First-principles data

formula; symmetry; system; theory; remark; result
amorphous HfO2 between TaN(001) electrodes with 4.8 more O per nm²; -; "N atom (bonded to 5 Ta at 2.18 to 2.29 Å; 3.2 Å from the defect's centre; in the electrode's outer plane) at N on O's site (2.1 Å into the amorphous HfO2 from the electrode's outer plane) in a stack"; LAK ΔSCF on r2SCAN geometries; "atoms' shifts narrowly missed their lab check; one small model of the interface; the stack has a lower, rebuilt form; includes a wider rearrangement of the stack"; "N 1s CEBE (zero at E_F, scale calibrated to one measured line) 397.78 eV; ΔE_B(N 1s) relative to the electrode-interior average without the defect -0.19 eV"
amorphous phase of In-Ga-Zn-O with 3:1:2 cation stoichiometry; -; mean spectrum of 8 random O atoms, melt-quench model no. 7, without defects, 1 eV smearing, energy calibration from the experimental ZnO peak position; LAK with a full core hole on r2SCAN geometries; "such values missed their lab check; a learned potential made the glass"; "rising-edge energy at 0.25 Mb in the O K-edge absorption spectrum 531.60 eV; centroid energy of the O K-edge absorption spectrum between 528 and 548 eV 538.38 eV; oxygen K-edge absorption peak energy (1st of 2 peaks) 533.6 eV; energy position of oxygen K-edge XANES peak 2 of 2 537.8 eV"
bare Rh(111); -; "band of the bend of CH bonded to two C and Ru (the 5th highest in wavenumber of 6 such; 2 modes per cell) at the reacting site after the step RuCp2 → Ru(C5H5)* + C5H5*, 1.0 nm² cell"; r2SCAN+rVV10; "not checked against measurements; the product may have lower forms"; IR intensity per cell with the field normal to the surface 0.4 km/mol
Ga7AlAs8; F-43m; Ti on Ga's site, an ordered alloy, on the 24g site with 4 As neighbours at a mean 2.46 Å; DD-RSH-CAM; this method missed its lab check on levels; "zero-phonon line (ZPL) for hole capture at q = -1 1.24 eV; Franck–Condon relaxation energy on hole trapping by the -1 charge state 0.11 eV; mean phonon energy E_ph for capture of a hole by the -1 charge state 29 meV; Huang–Rhys factor (lower bound) for hole capture in the -1 charge state 3.7; classical nonradiative hole-trapping barrier (defect charge -1 before capture) 3.04 eV; PL peak position for radiative hole capture by the -1 charge state 1.14 eV"
molybdenum phosphide (MoP); P-6m2, hexagonal; interstitial gold diffusion; RPBE on r2SCAN geometries; not checked against measurements; "barrier to migration parallel to the (001) plane 1.24 eV; 3D migration barrier 2.02 eV; highest saddle-point energy along the Au diffusion path relative to bulk Au 8.13 eV; relative energy of the true interstitial configuration, referenced to the most stable configuration with the atom on a host site 0.47 eV; migration barrier for purely interstitial diffusion, without occupying a host lattice site 1.55 eV"
reaction SiH3N(CH3)2* → N(CH3)2* + SiH3* on Ni-terminated δ-Ni2Si(100) (axes b < a < c) precovered with 2.9 CH2CHCH2 per nm²; -; slab cell with a surface area of 1.05 nm²; RPBE//rev-vdW-DF2; "the layer rearranges into a higher form than its reference, and a lower one may exist; it may split as it lands; the barrier may be too high, as the path starts above the reactants' lowest state"; intrinsic activation energy of the surface step, from the adsorbed reactant 1.74 eV
rearranged configuration of F- and NH-bearing amorphous Si3N4; -; one impact of a neutral 35 eV Ar atom, incidence normal to the surface, impact site 0.1 Å from the uppermost Si atom, passing 0.69 Å from F sitting 0.6 Å above the top and 0.10 Å from Si sitting 0.8 Å below the top, target at 0 K, taken at the strongest force on the projectile; r2SCAN molecular dynamics; "the total energy wasn't well conserved; one trajectory, not a mean; a learned potential made the glass"; E_kin of the projectile 19.54 eV
m-hafnium oxide; -; silicon atom occupying a hafnium lattice site complexed with a tin atom occupying a hafnium lattice site, charge +1, spin 1/2, about C1 symmetry, nucleus: Hf with 7 O at 2.04 to 2.21 Å, 2.18 Å from the atom with the most spin; HSE06; the isotropic part lacks core polarization; "hafnium-177 hyperfine interaction tensor eigenvalue closest to zero -17.7 MHz; intermediate-magnitude principal value of the ¹⁷⁷Hf hyperfine tensor -18.2 MHz; ¹⁷⁷Hf principal hyperfine coupling constant (largest in magnitude) -20.9 MHz"
periodic bulk crystal of MgF2; P42/mnm; etch reaction MgF2(s) + 2 NH3(g) → Mg(NH2)2(g) + 2 HF(g); HSE06-D3(BJ)//r2SCAN+rVV10; only r2SCAN+rVV10 has a lab check's verdict; overall ΔE per removed atom 6.79 eV
amorphous GaZnO_x (Ga/Zn = 2/1); -; "Zn atom (bonded to 4 O; 3.92 Å from the defect) at interstitial H (charge -1; as a hydroxyl; nearest metals Zn at 2.3 Å, Ga at 2.5 Å, Ga at 3.1 Å, Zn at 3.4 Å and Ga at 3.4 Å)"; HSE06 on r2SCAN geometries; "such values missed their lab check; a learned potential made the glass; metals trap two of the electrons"; ⁶⁷Zn NQCC (C_Q) 12.0 MHz
Zn_Ni in a-Ni50Ta50; -; average over sites; r2SCAN; a learned potential made the glass; "Zn Bader charge -0.36 e; atoms-in-molecules (AIM) volume of Zn 13.0 Å³; local moment on the Zn atom 0 μ_B; distance from Zn to its nearest neighbor 2.35 Å"
SiH3SiHSiH3 adsorbed on Ru/Si-terminated CsCl-type RuSi(110) precovered with 7.2 Cl per nm²; -; slab cell with a surface area of 0.97 nm²; rev-vdW-DF2; "this method missed its lab check on clean surfaces; the surface itself rearranges; the layer rearranges into a higher form than its reference, and a lower one may exist; an adsorbate has partly split; an adsorbed state may be short-lived"; ΔE_form (ref. SiH4(g) and H2(g)) -1.77 eV
(V_O + Cl) near the interface of amorphous SiO2 with overlying orthorhombic HfO2(100); -; 0.3 Å from interface 1, on the orthorhombic HfO2 side; HISS; "one site in one model; includes a wider rearrangement of the stack; not checked against measurements"; "passivation reaction energy (negative if exothermic) exchanging atoms with Cl2 molecules, Fermi level at mid-gap of orthorhombic HfO2 -1.06 eV; passivation reaction energy (negative if exothermic) from HCl, releasing 1/2 H2 (Fermi level at mid-gap of orthorhombic HfO2) -0.04 eV"
short-circuited Mo(110)/wurtzite Al0.67Sc0.33N(0001)/Mo(110) capacitor; -; 8 cation planes thick, ordered alloy with zigzag chains of the rarer cation, bcc Mo strained to fit the film, abrupt single-domain model, with Ta in place of the metal of the electrode's first plane at its top interface, at the top electrode; PBEsol on r2SCAN+rVV10 geometries; "the same calculation in r2SCAN+rVV10 missed its lab check; includes any change in the interface's bonding"; ferroelectric modulation of the electron barrier height (polarisation away from minus towards the electrode) -0.62 eV
otherwise bare InP(110); -; "reaction In(CH3)2* → InCH3* + CH3* (decomposition of an adsorbed fragment; the group's CH3 moves to a surface In atom that is bonded to its site, and its In atom bonds to a surface In atom that is bonded to its site) at two bonded surface atoms (In-CH3 and P-In(CH3)2), in-plane supercell area 1.47 nm²"; transition-state theory on r2SCAN+rVV10; "this method missed its lab check on barriers; the surface rearranged as it relaxed"; "log10 k (s⁻¹) for barrier crossing from the initial state of the path, 400 °C 8.6; log10 k (s⁻¹) for barrier crossing from the initial state of the path, 550 °C 9.4; log10 k (s⁻¹) for barrier crossing from the initial state of the path, 700 °C 9.9"
the reaction MoH2* + H* → MoH* + H2* on Si-terminated Mo5Si3(110); -; -; rev-vdW-DF2; a much lower path may exist; "Mo-H bond length in the transition state (breaking bond) 2.38 Å; H–H distance of the newly forming bond in the transition structure 0.95 Å; magnitude of the imaginary vibrational wavenumber at the saddle point, slab kept rigid 14 cm^-1; net atomic Bader charges summed over the adsorbate in the transition state -0.08 e; ZPE difference between transition state and initial state 0.01 eV"
threefold-coordinated N with a dangling bond (bonded to three Ga) near the Si3N4/GaN(1-100) interface; -; 1.1 Å into the GaN from interface 2, E_F at the GaN VBM, vs. H2 molecules; r2SCAN; "one site in one model; not checked against measurements"; "formation energy starting from the H-saturated site, charge state q = 0 2.26 eV; formation energy starting from the H-saturated site, charge state q = -1 3.32 eV"
zero-bias junction of FE Hf0.5Zr0.5O2(001) (Pca2_1) with Ti-terminated TiN(111) on both sides; -; 8 cation planes thick, ordered alloy, rock-salt TiN strained to fit the film, abrupt single-domain model, polarization counted from cubic fluorite, with 1 O removed for each outermost cation at its top interface, at the bottom electrode; PBEsol with a finer k-mesh on r2SCAN+rVV10 geometries; "the same calculation in r2SCAN+rVV10 missed its lab check; a band edge is near the Fermi level in r2SCAN+rVV10, so carriers may spill into the film; electrons in the film probably pin an interface's barrier; includes any change in the interface's bonding"; ferroelectric modulation of the electron barrier height (polarisation away from minus towards the electrode) 0.35 eV
clean Ag(111) surface after uptake of 27.8 O atoms/nm²; -; reaction 1/2 O2(g) → O(surface), 0.86 nm² slab cell; r2SCAN+rVV10; "this method missed its lab check; a rebuilt layer, which a real surface needn't reach; the slab may be too thin"; "average reaction energy from zero to this coverage -0.41 eV; avg. reaction energy, initial coverage 20.9 nm⁻², final coverage as stated -0.17 eV"
InGaZnO4 (R3m) with B on 6.25% of the Zn sites (7.7×10²⁰ cm⁻³); -; crystal with Ga and Zn in separate layers, periodic array of neutral dopants, at the undoped r2SCAN lattice, site symmetry m, no spin-orbit coupling; LAK on r2SCAN geometries; "not checked against measurements; another form is close in energy, and other methods may prefer it"; "VBM energy of the doped crystal relative to the pristine VBM, after alignment at the host cores -0.030 eV; remaining spectral weight at the top of the valence band 79 %; B character of the VBM 0.0 %; E_C(doped) − E_C(undoped) with the host cores aligned -0.044 eV; remaining spectral weight at the bottom of the conduction band 98 %; B contribution to the conduction band minimum 0.3 %"
single Ni adatom on 3% biaxially tensile-strained Cu(111); -; -; transition-state theory on RPBE with r2SCAN+rVV10's prefactor; "not checked against measurements; only a scale, as the barrier is under 3 kT"; "single-path hopping rate in the most favourable direction at 25 °C 3.7e+11 s⁻¹; single-path hopping rate in the most favourable direction at 100 °C 5.3e+11 s⁻¹; single-path hopping rate in the most favourable direction at 250 °C 7.9e+11 s⁻¹; single-path hopping rate in the most favourable direction at 400 °C 9.8e+11 s⁻¹"
V_O–F complex near the a-SiO2/a-InGaZnO4 interface; -; at a depth of 5.6 Å in amorphous SiO2 from interface 1; HSE06; "one site in one model; a lower state of another sort isn't counted; not checked against measurements"; fluorine binding energy with respect to interstitial F 3.8 Å into amorphous SiO2 (positive = bound), Fermi level at the valence-band maximum of amorphous InGaZnO4 3.29 eV
tantalum nitride (TaN); P-62m, hexagonal; vanadium atom occupying a tantalum lattice site, lowest-energy inequivalent site, rich limits bounded by the elemental phases or spontaneous vacancy formation, competing compounds not considered; optB86b-vdW on r2SCAN geometries; "not checked against measurements; may not be converged with the cell's size"; "solution energy of V under Ta-rich conditions, relative to bulk V 0.41 eV; solution energy of V under N-rich conditions, relative to bulk V -2.27 eV"
porous organosilicate glass (SiCOH) with two methyl groups to three Si (modelled as Si27C18O45H54); -; one NO molecule; r2SCAN+rVV10; "not checked against measurements; the glass is a bond-switching model; the search can miss sites where the gas takes an electron or reacts; in some cells the top is approximate, as no saddle converged, or a lower path may be missing"; "overall permeation barrier along the optimal minimum-energy path (MEP) through the glass, referenced to the isolated gas species (5-cell median) -0.13 eV; median ZPE-corrected permeation barrier over 5 cells, from the free gas to the highest point of the easiest path through the amorphous network -0.12 eV; 5-cell median of the bottleneck energy on the easiest diffusion path through the glass, relative to the most stable site 0.12 eV; diffusion activation barrier E_D with zero-point vibrational energy (deepest well to the highest point on the easiest path through the amorphous matrix, median for 5 cells) 0.11 eV"